Compound & Symmetry & Case & Functional & Remark & Result \\
\hline
germanium & Fd$\bar{3}$m & interstitial Co at the Lomer edge dislocation, Burgers vector 1/2⟨110⟩, line along ⟨110⟩, glide plane (001), core structure: 5/7 ring, one defect per 16.1 Å of line & HSE06 on r2SCAN geometries & the same calculation in r2SCAN missed its lab check in Si; an electronic state is unsure; the crystal between the cell's cores is strongly sheared & E$_b$ to the dislocation (E$_b$ > 0 attractive), E$_F$ − E$_{VBM}$ = 0.05 eV 0.11 eV; E$_b$ to the dislocation (E$_b$ > 0 attractive), E$_F$ − E$_{VBM}$ = 0.14 eV 0.11 eV \\
gallium nitride & P6$_3$mc & H on N's site at the perfect basal screw dislocation, Burgers vector 1/3⟨11-20⟩, line along ⟨11-20⟩, core structure: shuffle set, in the middle of a six-membered ring, one defect per 12.7 Å of line & r2SCAN & this method missed its lab check in Si & defect–dislocation binding energy for q = +2, positive for attraction 1.76 eV; defect–dislocation binding energy for q = +1, positive for attraction 2.27 eV; defect–dislocation binding energy for q = 0, positive for attraction 2.71 eV \\
iridium & Fm$\bar{3}$m & Mn on Ir's site at the 1/2⟨110⟩ edge dislocation, b = 1/2⟨110⟩, ξ ∥ ⟨112⟩, (111) glide plane, defect repeated periodically every 9.4 Å along the line & PBEsol & the same calculation in r2SCAN missed its lab check in other metals & defect–dislocation interaction energy, with attraction counted as positive 0.35 eV \\
iron & Im$\bar{3}$m & interstitial N at the 1/2⟨111⟩ edge dislocation, b = 1/2⟨111⟩, ξ ∥ ⟨112⟩, (110) glide plane, defect repeated periodically every 7.0 Å along the line & RPBE & the same calculation in r2SCAN missed its lab check; functionals differ widely in iron; may be wrong, to judge by measurements & defect–dislocation interaction energy, with attraction counted as positive 0.56 eV \\